First-principles data

A two-dimensional (2D) nanosheet of 2H-vanadium diselenide (layer count 3) was studied in HLE17, where its N(E) within ~0.2 eV of EF equals 0.208 states/eV per atom, its spin polarization ratio near the Fermi energy equals 98.95 % and its maximum atom-resolved spin moment equals 1.795 Bohr magnetons.
Within optPBE-vdW, W₅As₄ [#87] is found to have a N(E) within ~0.2 eV of EF of 0.405 states/eV per atom.
Within mBEEF, NbSe4 [P4/mcc] is found to have a N(E) within ~0.2 eV of EF of 0.239 states/eV per atom.
The (11-20) surface of CaLaNi4Ge2 [P-6m2] (4.1 Å film) was studied in HSE, where its N(E) within ~0.2 eV of EF equals 0.558 states/eV per atom.